First-principles data

Within r2SCAN on r2SCAN+rVV10 geometries, a C atom (in a molecule with no bond to the surface; bonded to 3 H and C; one of 6 alike) of intact adsorbed 2,2,6,6-tetramethyl-3,5-heptanedione (enol) on α-cristobalite SiO2(101) with 4.9 single silanols per nm² (coverage 0.61 per nm²) is found to have a Bader atomic charge q(C) in the electronic ground state of -0.05 e, a final-state partial charge on C from Bader analysis, including the charge of the core hole of -1.11 e, a core-hole-induced increase in the adsorbate's Bader electron count (overestimates CT) of 0.05 and a range (max − min) of C 1s shifts over like atoms in the initial-state approximation of 0.41 eV.